We ran r²SCAN on Al11Ca28 (Imm2, no. 44) and found that its mean Bader charge (Ca) is 1.22 e and its mean Bader charge (Al) is -3.10 e. When Ba2CaSnS4 (P2/m) is calculated with r²SCAN+rVV10, the distance to the next valence band is 1.33 eV.